Computed values

Within PET-MAD-S 1.6 (machine-learned potential), Sn3TiTe8 (tin titanium telluride) (space group R-3m) (remark: doubtful: it includes the strain energy of another functional's geometry) is found to have a ΔEf of -0.30 eV per atom. the Ti-Ru-Rh-Zn compound TiRuRhZn (space group P4mm) was studied in DFT-LDA (remark: doubtful: it includes the strain energy of another functional's geometry), where its ΔEf equals -0.57 eV per atom. Experimentally, SiTa3 (P42/n) has a formation enthalpy of -36.9 kcal/mol (298 K). Within MS1, A15 SiTa3 is found to have a ΔEf of -0.21 eV per atom. AsBiO5Pb (space group P-1) was studied in r2SCAN meta-GGA, where its ΔEf equals -1.43 eV per atom.